DFT results

compound, case, functional, remark, result
H interstitial near the amorphous SiO₂/amorphous InGaZnO₄ interface, "host a-InGaZnO₄, depth from interface 2: 1.9 Å, bonded neighbors: 1 O at q = +1, 1 O at q = -1", HSE06, "one site in one model; one charge is only metastable; the H stays a proton, with its electrons on the stack's own atoms; this method missed its lab check; includes rebonding", vertical level above valence band of amorphous InGaZnO4 (charge 0 to +1) 0.84 eV; relaxation energy after the vertical transition (charge 0 to +1) 3.52 eV; mass-weighted displacement ΔQ between the charge states (+1/0) 13.4 amu^½ Å
O vacancy in the vicinity of the a-InGaZnO₄/a-Al₂O₃ interface, "interface 2, depth 3.1 Å into a-Al₂O₃, 3 aluminum neighbors", HSE06, one site in one model; one charge is only metastable; not converged with the cell's size; a lower structure may be missing; this method missed its lab check; includes rebonding, vertical level above valence band of amorphous InGaZnO4 (charge +1 to +2) 1.17 eV; relaxation energy after the vertical transition (charge +1 to +2) 3.03 eV; mass-weighted displacement ΔQ between the charge states (+2/+1) 20.0 amu^½ Å